Calculated properties

We ran rev-vdW-DF2 on Ru(C6H6)(chd) adsorbed on Ru(0001) precovered with 1.3 chd per nm² (1.59 nm² cell, chd: 1,3-cyclohexadiene) (remark: the search may have missed a lower arrangement of the layer) and found that its minimum adsorbate–surface C–Ru distance is 2.24 Å, its longest Ru-C bond length in the adsorbate is 2.33 Å and its r_max(C–C), adsorbate-internal bonds is 1.54 Å.
We ran scalar-relativistic r²SCAN on an isolated system of one neutral titanium atom and one neutral silver atom (minimum-energy electronic state among those found) and found that its relative energy E_rel of the second-lowest vs. the lowest electronic configuration found at 0.4 Å is 0.95 eV, its relative energy E_rel of the second-lowest vs. the lowest electronic configuration found at 0.45 Å is 0.28 eV, its relative energy E_rel of the second-lowest vs. the lowest electronic configuration found at 0.5 Å is 0.06 eV, its relative energy E_rel of the second-lowest vs. the lowest electronic configuration found at 0.7 Å is 0.68 eV, its relative energy E_rel of the second-lowest vs. the lowest electronic configuration found at 0.9 Å is 0.35 eV and its relative energy E_rel of the second-lowest vs. the lowest electronic configuration found at 1 Å is 0.35 eV.
We ran DFT-LDA on t-phase Hf₀.₅Zr₀.₅O₂ (space group P42/nmc) with 6.25 cation% Al and 3.12 cation% W (unstressed, disorder represented by a single Zr₁₅Hf₁₄Al₂WO₆₄ quasirandom cell) (remark: the same calculation in r2SCAN+rVV10 missed its lab check; the tetragonal cell is distorted, and is tetragonal only on average; the cell is held, and may deform if free) and found that its mean static relative permittivity at constant strain is 41.5, its lowest eigenvalue of the clamped static dielectric tensor is 20.1, its intermediate principal static κ at fixed strain is 43.0 and its highest principal static relative permittivity at constant strain is 61.3.
When the etch step (*O)3Si(CH3) + HF(g) → (*O)3SiF + CH4(g) (HF replacing CH3) on SiO₂ (amorphous, Si-CH₃ coverage 4.1 nm⁻²) (four-coordinate Si site, Si-O = 1.61/1.64/1.66 Å and Si-C = 1.84 Å in the initial state, 1.84 Å bond dissociates, 1.45 nm² periodic cell) is calculated with r²SCAN+rVV10 (remark: one patch of a glass that a learned potential made; one site of one small amorphous model; charges from the smooth valence density), the AIM atomic charge of the reacting Si at the TS geometry is 3.17 e, the AIM atomic charge of the reacting C at the TS geometry is -0.67 e, the AIM atomic charge of the reacting F at the TS geometry is -0.79 e and the AIM atomic charge of the reacting H at the TS geometry is 0.53 e.
We ran ωB97X-D3(BJ) on the gas-phase reaction Al(CH3CH(CH3)O)(CH3)2 + Si(OCH3)(OSiH3)3 → Al(CH3CH(CH3)O)(CH3O)(CH3) + Si(CH3)(OSiH3)3 (second reactant: a molecular model of a methoxy group; surface modeled: silica) and found that its activation entropy at 298 K and 1 bar relative to the separated reactants on the singlet surface is -280.8 J/(mol K) and its vibrational zero-point component of Δ‡H on the singlet PES referenced to the separated reactants is 12.4 kJ/mol.
We ran BEEF-vdW on rescaled rev-vdW-DF2 geometries on substitutional Mg on one Si site 4.1 Å below the Si-terminated NbSi₂(10-12) surface (remark: the same calculation in rev-vdW-DF2 missed its lab check on pure metals) and found that its substitutional energy of Mg at the Si site (μ_Mg and μ_Si from the pure solids) is 1.65 eV.
When the gas-phase ion-pair formation e⁻ + CH2(SiMe3)2 → (CH3)2SiCH2Si(CH3)3⁺ (rearranged) + CH3⁻ + e⁻ (parent molecule: bis(trimethylsilyl)methane) is calculated with ωB97M-V//ωB97X-D3(BJ) (remark: not checked against measurements), the 0 K thermochemical limit for the reaction is 9.50 eV.
When the Al_Hf defect in ordered Hf₀.₅Zr₀.₅O₂ (Pc) (polar orthorhombic phase, Hf and Zr in alternate (001) planes, charge +1, spin 1, about C1 symmetry, nucleus: Zr with 7 O at 2.04 to 2.29 Å, 3.8 Å from the atom with the most spin) is calculated with PBEsol on HSE06 geometries (remark: a lower, rearranged state exists), the e²qQ/h (⁹¹Zr) is -16.0 MHz and the Voronoi atomic spin population ρ is -0.006 electrons.
When the reaction TaF₅(CO)(g) + e⁻ → TaF₄(CO)⁺(g) + F(g) + 2e⁻ is calculated with B2GP-PLYP-D3(BJ)//ωB97X-D3(BJ) (remark: not checked against measurements), the 0 K thermochemical limit for the reaction is 13.21 eV.
When the reaction CN* → C* + N* on Si-terminated TiSi(210) (axes b < c < a) is calculated with harmonic transition-state theory on RPBE//rev-vdW-DF2 (remark: the surface itself rearranges), the log10 of the reverse rate constant in s⁻¹ at 300 °C, per site at unit coverages is -0.4.
We ran B2GP-PLYP-D3(BJ)//ωB97X-D3(BJ) on the dissociation of an isolated SiF₂I₂ molecule into SiF₂I and I⁻ upon capture of a free electron (remark: not checked against measurements) and found that its 0 K thermochemical limit for the reaction is 0.23 eV.
When gaseous BMe(NEt2)⁻ (singlet, anion of: (diethylamido)(methyl)boron) is calculated with ωB97X-D3(BJ) (remark: more diffuse functions might bind the anion more; the ion is at best metastable), the energy of zero-point vibrations is 4.843 eV.